Li2NiO2, (0001) film, about 10 Å thick, with Ag for the outermost Li
functional: AM05
density of states within about 0.2 eV of the Fermi level: 0.596 states/eV per atom
spin polarisation near the Fermi level: 45.63 %
largest spin moment on one atom: 1.179 μB

(010) monoclinic intermetallic V9Ir surface (space group C2/m), 4.2 Å thick film
functional: DFT-PBEsol
density of states within about 0.2 eV of the Fermi level: 1.592 states/eV per atom

(100) tetragonal lanthanum nickel silver silicide LaNiAgSi2 surface (space group P4/nmm), 8.3 Å thick film
functional: DFT (LDA)
density of states within about 0.2 eV of the Fermi level: 0.654 states/eV per atom

(001) tetragonal calcium indium oxide Ca4In2O surface (space group I41/amd), 13.7 Å thick film
functional: r²SCAN+D3(BJ)
density of states within about 0.2 eV of the Fermi level: 0.677 states/eV per atom

(100) orthorhombic strontium lead germanide Sr2PbGe2 surface (space group Cmmm), 6.0 Å thick film
functional: r²SCAN+rVV10
density of states within about 0.2 eV of the Fermi level: 0.817 states/eV per atom

(100) monoclinic intermetallic MgCu5 surface (space group C2/m), 15.5 Å thick film
functional: DFT-HSE06
density of states within about 0.2 eV of the Fermi level: 0.234 states/eV per atom

(100) tetragonal intermetallic HfAuAg surface (space group P4/nmm), 8.6 Å thick film
functional: DFT-r2SCAN
density of states within about 0.2 eV of the Fermi level: 0.619 states/eV per atom

tetragonal niobium ruthenium germanide NbRu3Ge2 (space group P4/mmm)
functional: DFT-r2SCAN
density of states within about 0.2 eV of the Fermi level: 0.548 states/eV per atom